Simulation summary

We ran DFT (PBEsol) on AlAg5Zn2 in I4/mmm and found that its cell volume per atom is 16 Å^3/atom.
When triclinic C10H12N2O8S2 in P-1, #2 is calculated with r2SCAN+D3(BJ), the longest H–neighbour distance in the first coordination sphere is 1.081 Å.
When trigonal KLi2IrH6 in P-3m1, #164 is calculated with DFT-LDA, the B0 is 24 GPa.
We ran MACE-MPA-0 (machine-learned potential) on tetragonal ErZr2Ga4 in I4/mmm, #139 and found that its cell volume per atom is 20 Å^3/atom.
We ran DFT-LDA on PbGe8C in R3m (remark: doubtful: it includes the strain energy of another functional's geometry) and found that its formation energy from the elements is 0.4 eV/atom.
When Ti2NbVO8 in P2/m is calculated with rMS-RPBEl, the net magnetic moment μ is 0.2 μB/atom.
We ran HSE06 hybrid DFT on hexagonal Ta4SnC2As in P-6m2, #187 (+2.4% biaxial (0001) strain at constant perpendicular cell length) and found that its mean density of states in a window of roughly ±0.2 eV centred on EF is 0.281 states/eV per atom, its ΔE vs. the undeformed cell is 23.32 meV atom⁻¹ and its mean in-plane stress σ∥ (positive = tensile) is 10.12 GPa.
We ran DFT (PBEsol) on hexagonal LuBr3 in P63/m, #176 (remark: doubtful) and found that its hole effective mass (harmonic mean over directions) is 0.631 m0.
We ran PET-OMat-S (machine-learned potential) on rhombohedral Hf3NbC2N2 in R3m, #160 and found that its formation energy from the elements is -1.3 eV/atom.
We ran PET-OMat-S+D3(BJ) (machine-learned potential) on Ruddlesden-Popper Sr2TiO4 ([110]–[001] shear strain: +3%) and found that its ΔE vs. the undeformed cell is 2.808 meV atom⁻¹ and its shear stress is 2.170 GPa.
We ran DFT (PBEsol) on delta-K3AlF6 (Immm starting geometry) and found that its cell volume per atom is 16 Å^3/atom.
We ran rev-vdW-DF2 on monoclinic ordered Sn0.5Ge0.5Se in Pm, #6 and found that its calculated minimum vertical band gap is 0.615 eV.
We ran r2SCAN+SOC on Ti3Te4 in P63/m (remark: doubtful: it includes the strain energy of another functional's geometry) and found that its formation energy from the elements is -0.8 eV/atom.
When rhombohedral LiCdSeH in R-3m, #166 is calculated with TASK, the electron effective mass is 0.29 m0.
We ran HSE06+D3(BJ) on 4H-SnS2 (under an applied pressure of 4 GPa) and found that its absorption edge at α = 10 μm⁻¹ is 3.131 eV, its optical reflectivity at a wavelength of 589 nm is 23.70 %, its refractive index at a wavelength of 589 nm is 2.898, its k (589 nm) is 0.000, its refractive index at a wavelength of 193 nm is 3.062 and its k (193 nm) is 1.858. Experimentally, SnS2 (P-3m1) at ambient pressure has a refractive index of 2.16 (at 589 nm, least principal value).
When P2O5 in C2/c is calculated with MACE-MPA-0 (machine-learned potential) (remark: doubtful: it relaxed to a cell whose proportions differ from the given one's by over 8%), the formation energy from the elements is -2.0 eV/atom. When P4O10 (phase not stated) is measured, the formation enthalpy is -2940 kJ/mol (298 K, relative to red phosphorus).